First-principles data

According to RPBE, a perfect crystal of bcc Mo (uniaxial tensile strain perpendicular to (310) at 0 K, no Poisson contraction or shear, minimal cell precluding slip, positive in tension) has a tensile stress at 18% strain of 36.3 GPa, a tensile stress at 21% strain of 36.8 GPa, a tensile stress at 24% strain of 37.2 GPa, a tensile stress at 27% strain of 37.4 GPa, a tensile stress at 27.75% strain of 37.4 GPa and a tensile stress at 28.5% strain of 37.4 GPa.